DFT results

With r2SCAN+rVV10, we obtain for a wurtzite Zn₀.₆₇Mg₀.₃₃O(0001) film sandwiched between two Mo(110) electrodes under short-circuit boundary conditions (8 cation planes thick, ordered alloy with zigzag chains of the rarer cation, bcc Mo strained to fit the film, single domain, at the interface that the polarization points away from) (remark: not checked against measurements; the electrode is strained by up to 5.3%; an interface reacted) an areal number density of film Mg to electrode Mo contacts of 9.8 per nm², a minimum distance between Mg in the film and Mo in the electrode of 2.82 Å and an avg. contact length, film Mg to electrode Mo of 3.17 Å.